Simulation summary

According to r²SCAN+rVV10, IrP3(100) with a ScAl3(100) overlayer has a shortest interatomic distance across the interface of 2.47 Å and an interface dipole (ID) of -1.36 eV.